Simulation summary

Within r²SCAN, AlSbB2O6 [C2/c] is found to have a quadrupole coupling eQV_zz of ¹²¹Sb of 4.92 mm/s.